Calculated properties

## Mg2NiIn3 (No. 63)
r2SCAN results
(ρλ)_max (worst transport axis): 31.0 ×10⁻¹⁶ Ω m²

## ScNiB3 (Cmcm)
r2SCAN results
elastic modulus c44: 153 GPa
elastic modulus c55: 163 GPa
elastic modulus c66: 173 GPa